When ZrCp(NMe2)3 adsorbed on hydroxylated monoclinic HfO2(001), with 7.6 bridging OH per nm² (coverage 0.95 per nm², reacted: ZrC11H24N3 (with H from the surface, on Hf and O), 3 Zr-C bonds opened) is calculated with rev-vdW-DF2//r2SCAN+rVV10 (remark: not checked against measurements; other products may be lower), the reactive adsorption energy from the gas (negative if exothermic) is -1.55 eV.